DFT results

Zn diffusion along the coincidence interface of Ru(0001) with O-terminated α-quartz SiO2(0001), 13:4 surface unit cells, twist angle 13.9°, in-plane strain in SiO₂ of -0.9% and -0.9% by RPBE (remark: the same calculation in r2SCAN missed its lab check; an idealized interface) => substitutional Zn energy relative to the most stable Zn site there 0.00 eV, energy of the Zn–vacancy complex on Ru sites above the most stable Zn configuration there 0.18 eV